Sn3NiRu2Sc3, (10-10) slab, ~13 Å thick, indexed on the ordered crystal's axes by MGGAC → workfunction 4.06 eV
BaCaO2 (Pnma), (010) surface, 3.7 Å film by r2SCAN+rVV10 → conduction band minimum below the vacuum level 0.88 eV
cotunnite HfO2 (Pnma), (010) surface, 8.2 Å film by hybrid DFT (HSE06) → surface formation energy 1.36 J m-2
Zn2Hg3Te5 (Imm2) by hybrid DFT (HSE06) → cell volume per atom 32.6 Å³/atom
PdK4As2 (R-3m), (0001)-oriented surface, film 9.2 angstroms in thickness by BLYP → density of states N(E) averaged over approximately E_F ± 0.2 eV 0.786 states/eV per atom
IrRu (I41/amd), (110)-oriented surface, film 8.1 angstroms in thickness by MS-PBEl → density of states N(E) averaged over approximately E_F ± 0.2 eV 1.190 states/eV per atom
HfSnS2Te2 (P2/m), sheet, 2 layers by r2SCAN+D3(BJ) (remark: doubtful) → workfunction 5.44 eV
Nb3Ti4 (P21/m), neutral vacancy on the Ti sublattice (site 2 of 4), Nb-rich case, periodic cell with 28 atoms by DFT (r2SCAN) → formation enthalpy 1.68 eV